Simulation summary

1. Nb solute in Cu at 600 K: r2SCAN meta-GGA free energy of segregation to grain boundaries -0.705 eV, segregation energy at the deepest site -0.826 eV, volume added per dissolved atom 8.15 Å³